Calculated properties

* RbFe2Bi2 [I4/mmm], (101) surface, 3.5 Å film: GGA-PBEsol mean NN distance 2.688 Å, film thickness (nucleus to nucleus) 2.475 Å, separation of the closest pair of atoms 2.284 Å
* GaAl₃N₃P [P3m1, #156], (112̄0) surface plane, t_film = 6.6 Å: revPBE calculated smallest valence-to-conduction band gap at the same k-point 1.301 eV
* GaNbO₄ [C2/m, #12]: r²SCAN calculated energy band gap 4.00 eV
* SiGe [P3m1], S substituting for Ge (site 3 of 6), 1 in 18: GGA-PBEsol (remark: doubtful: it includes the strain energy of another functional's geometry) substitution energy 1.15 eV
* TaW₂ [Fmmm, #69], (0 0 1) surface plane, t_film = 6.8 Å: GGA-PBE (remark: doubtful: it includes the strain energy of another functional's geometry) surface energy γ 3.44 J/m^2
* ZnSiN₂ [P3m1, #156], (112̄0) surface plane, t_film = 6.1 Å: PBEsol+D3(BJ) (remark: doubtful: it includes the strain energy of another functional's geometry) surface energy γ 1.77 J/m^2
* W₃Mo₂Si₁₀ [C2/m, #12], (1 0 0) surface plane, t_film = 8.3 Å: LDA (VWN) density of electronic states g(E) within roughly 0.2 eV on either side of the Fermi level 0.461 states/eV per atom
* rock salt LaSb [Fm3̄m, #225], point defect V(Sb)×, 32-atom supercell, La-rich conditions: LDA formation energy 0.62 eV